DFT results

A Co atom (bonded to H, 4 C and Co, and to Rh of the surface) of intact adsorbed dicobalt hexacarbonyl tert-butylacetylene on clean Rh(111) (1.01 nm⁻² coverage) was studied in r²SCAN+rVV10 (remark: partly dissociated, with a bond stretched by over 18%; at best metastable, as a reacted form is lower), where its Co–H bond length equals 1.72 Å, its minimum Co–C bond length equals 1.74 Å, its maximum Co–C bond length equals 2.19 Å, its internuclear distance of the cobalt-cobalt bond equals 2.71 Å, its adsorbate–surface Co–Rh bond length equals 2.71 Å and its height along the surface normal, measured from the adsorbate-free slab's topmost heavy atom equals 2.3 Å.